{"compound": "germanium dangling bond with two Si back-bonds and one Ge back-bond near the SiO2/Si0.25Ge0.75(001) interface, Si0.25Ge0.75 relaxed", "system": "d_int = 0.9 Å (in Si0.25Ge0.75, from interface #1)", "method": "HSE06", "remark": "one site in one model; shallow levels aren't counted", "q(EF = E_VBM), Si0.25Ge0.75 [e]": 0.00, "stable charge state at the CBM of Si0.25Ge0.75 [e]": -1}